(2×1)-reconstructed Si(100) carrying one Br on every dimer atom, etch step (*Si)2SiBr2 + Br(g) → (*Si)SiBr3 + *Si• (Br• breaking the Si-Si back bond; once the site has reacted with 1 Br2), 1.18 nm² cell by RPBE//r2SCAN+rVV10 (remark: not checked against measurements; includes the strain of a crowded layer; one ligand starts as a bridge to another atom; without the halogen atom's spin-orbit coupling) → E<sub>ads</sub> before reaction (negative = bound) -0.17 eV
(101) surface of α-cristobalite SiO<sub>2</sub> with a single-silanol density of 4.9 nm⁻², etch step (*O)3Si(CF3) + HCl(g) → (*O)3SiCl + CHF3(g) (HCl replacing CF3), 1.63 nm² cell by RPBE//r2SCAN+rVV10 (remark: not checked against measurements) → adsorption energy E<sub>ads</sub> before reaction (negative = exothermic) -0.07 eV
β-Si<sub>3</sub>N<sub>4</sub>(0001) surface with 6.0 NH<sub>2</sub>/nm² and 6.0 NH/nm², reaction N-H* + Ni(acac)2 → N-Ni(acac)* + Hacac (first ligand exchange), 1.50 nm² cell by RPBE//r2SCAN+rVV10 (remark: not checked against measurements) → E<sub>ads</sub> before reaction (negative = bound) 0.78 eV, E<sub>rxn</sub> (separated products vs. separated reactants) 1.73 eV, best-site reaction energy including product desorption, from separated reactants to separated products (best of the sites found) 1.23 eV, reaction energy excluding product desorption (separated reactants to adsorbed products) 1.95 eV, desorption energy of the gas-phase product -0.21 eV
clean Ge(001)-2×1, reaction H2Se(g) → SeH* + H* (dissociative adsorption) at neighbouring atoms of two dimers in one row (bare Ge and bare Ge), 2.56 nm² cell by RPBE//r2SCAN+rVV10 (remark: not checked against measurements) → E<sub>ads</sub> before reaction (negative = bound) -0.32 eV, E(product) − E(separated reactants) -1.02 eV
amorphous HfO2 with 6.7 OH per nm², reaction O-AlMe2* + H2O → O-AlMe(OH)* + CH4 (co-reactant's ligand exchange; following O-H* + AlMe3 → O-AlMe2* + CH4; the grafted Al is bonded to one O and one OH of the surface), 1.19 nm² cell by ωB97M-V//r2SCAN+rVV10 (remark: not checked against measurements; one patch of a glass that a learned potential made) → E<sub>ads</sub> before reaction (negative = bound) -0.73 eV, best-site reaction energy including product desorption, from separated reactants to separated products (best of the sites found) -2.14 eV
β2(2×4) GaAs (001) slab with an otherwise bare surface, reaction PH3(g) + Cl* → PH2* + HCl(g) (exchange with a surface group; the molecule's H atom bonds to the surface group's Cl atom, and the rest of the molecule stays on the surface) at a surface Ga atom at the trench's edge, a neighbouring As bears H, 2.55 nm² cell by RPBE//r2SCAN+rVV10 (remark: not checked against measurements) → E<sub>ads</sub> before reaction (negative = bound) -0.23 eV, E<sub>rxn</sub> (separated products vs. separated reactants) 1.29 eV, best-site reaction energy including product desorption, from separated reactants to separated products (best of the sites found) 0.70 eV, reaction energy excluding product desorption (separated reactants to adsorbed products) 1.25 eV, desorption energy of the gas-phase product 0.04 eV
bare monoclinic ZrO2(-111), etch step NF3(g) → 2 F (each on 1 Zr) + F (on 2 Zr) + N (on 1 O), which forms NO, with the surface's Zr-O and Zr-O parted, where the NO is held as a cation (NF3 breaking its N-F bond), 1.33 nm² cell by rev-vdW-DF2//r2SCAN+rVV10 (remark: not checked against measurements) → E<sub>ads</sub> before reaction (negative = bound) -0.33 eV, energy of the product relative to the separated reactants -5.13 eV
AlN(10-10) fully covered by NH<sub>2</sub> on the top Al sites and H on the top N sites, one per site, reaction N-AlMe(OiPr)* + NH2 → N-Al(NH2)(OiPr)* + Me (ligand's substitution by a radical; following N-H* + AlMe2(OiPr) → N-AlMe(OiPr)* + CH4; the grafted Al is bonded to one N and one NH2 of the surface), 0.93 nm² cell by HSE06-D3(BJ)//r2SCAN+rVV10 (remark: not checked against measurements) → E<sub>ads</sub> before reaction (negative = bound) -0.37 eV, E<sub>rxn</sub> (separated products vs. separated reactants) -1.16 eV, reaction energy excluding product desorption (separated reactants to adsorbed products) -1.40 eV, desorption energy of the gas-phase product 0.24 eV